DFT results

orthorhombic PdY2Tb (Pnma); r2SCAN; mass density: 6.53 g/cm^3; formation energy with respect to competing phases: 2 meV/atom; DOS at the Fermi level: 0.92 per eV per atom